Computed values

## ordered PbZr0.5Ti0.5O3 (R3m), Au-on-Pb substitution (AuPb) (site 2 of 2), 1 out of 8
DD-r2SCANH results
calculated gap between the highest occupied and lowest unoccupied levels: 2.034 eV
net spin magnetisation per cell: 1 μ_B
maximum spin magnetic moment on a single atom: 0.419 μ_B

## MgMoN2 (P63/mmc), V substituting for Mo, 1 in 8
PBEsol results
calculated gap between the highest occupied and lowest unoccupied levels: 0.000 eV

## monoclinic As2Te3, Fe-on-Te substitution (FeTe) (site 3 of 3), 1 out of 18
rVV10 results
remark: doubtful: the moment doesn't fit the electron count, so bands are partly filled on this k-mesh
calculated gap between the highest occupied and lowest unoccupied levels: 0.000 eV

## ordered Zr0.5Ti0.5SiSe (P4mm)
HSE06 results
calculated gap between the highest occupied and lowest unoccupied levels: 0.000 eV